{"compound": "MoO2Br2 on Si-terminated tetragonal MoSi2(112) in the presence of preadsorbed iodine (5.6 × 10¹⁴ atoms/cm²)", "system": "1.24 nm² cell", "method": "optB88-vdW//rev-vdW-DF2", "remark": "the same calculation in rev-vdW-DF2 missed its lab check on clean surfaces; the surface itself rearranges; the layer rearranges into a higher form than its reference, and a lower one may exist; the search may have missed a lower arrangement of the layer", "adsorption energy (negative if bound) [eV]": -2.48}
{"compound": "CoCp(CO)2 adsorbed on hydroxylated monoclinic HfO2(001), with 7.6 bridging OH per nm²", "system": "coverage 0.95 per nm², intact", "method": "HSE06-D3//r2SCAN+rVV10", "remark": "not checked against measurements", "adsorption energy (negative if bound) [eV]": -0.87}